Calculated properties

Task: estimate the hybrid DFT (HSE06) result for a Ni substitutional on Zr in monoclinic zirconia [P2$_{1}$/c, no. 14] (charge 0, spin 1, about C1 symmetry, nucleus: O with 1 Ni at 2.18 Å and 2 Zr at 2.25 to 2.28 Å, 2.18 Å from the atom with the most spin) (remark: a lower, rearranged state exists).
Answer: ¹⁷O A-tensor eigenvalue of smallest magnitude 10.2 MHz, principal component of A(¹⁷O) with the second-largest magnitude 26.0 MHz, oxygen-17 hyperfine interaction tensor eigenvalue farthest from zero -173 MHz and core-polarization contribution to the ¹⁷O isotropic hyperfine coupling constant 60.2 MHz

Q: What does hybrid DFT (HSE06) give for a Cu interstitial next to a N substitutional on O in monoclinic hafnium oxide [P2$_{1}$/c, no. 14] (charge -1, spin 1/2, on the O site with 4 Hf at a mean 2.20 Å, about C1 symmetry, nucleus: O with 1 Cu at 1.97 Å and 3 Hf at 2.10 to 2.20 Å, 1.97 Å from the atom with the most spin) (remark: this charge is never the stable one)?
A: The ¹⁷O A-tensor eigenvalue of smallest magnitude is -12.6 MHz, the principal component of A(¹⁷O) with the second-largest magnitude is -12.9 MHz, the oxygen-17 hyperfine interaction tensor eigenvalue farthest from zero is -44.0 MHz and the core-polarization contribution to the ¹⁷O isotropic hyperfine coupling constant is 8.35 MHz.

Q: What does hybrid DFT (HSE06) give for a H interstitial next to a Ti substitutional on Mg in magnesium oxide (MgO) (charge -1, spin 1, about C3v symmetry, nucleus: O with 6 Mg at 2.07 to 2.13 Å, 4.72 Å from the atom with the most spin, mean of 6 alike)?
A: The ¹⁷O A-tensor eigenvalue of smallest magnitude is -0.15 MHz, the principal component of A(¹⁷O) with the second-largest magnitude is -0.18 MHz, the oxygen-17 hyperfine interaction tensor eigenvalue farthest from zero is -0.52 MHz and the core-polarization contribution to the ¹⁷O isotropic hyperfine coupling constant is 0.01 MHz.

Task: estimate the hybrid DFT (HSE06) result for a Fe substitutional on Ga next to a C substitutional on O in β-gallium oxide [C2/m, no. 12] (charge +1, spin 2, on the Ga site with 6 O at a mean 2.00 Å and the O site with 3 Ga at a mean 1.87 Å, about Cs symmetry, nucleus: O with 2 Ga at 1.84 to 1.95 Å and 1 Fe at 1.93 Å, 1.93 Å from the atom with the most spin, mean of 2 alike) (remark: may be spin-contaminated).
Answer: ¹⁷O A-tensor eigenvalue of smallest magnitude -12.1 MHz, principal component of A(¹⁷O) with the second-largest magnitude -16.6 MHz, oxygen-17 hyperfine interaction tensor eigenvalue farthest from zero -20.5 MHz and core-polarization contribution to the ¹⁷O isotropic hyperfine coupling constant 4.11 MHz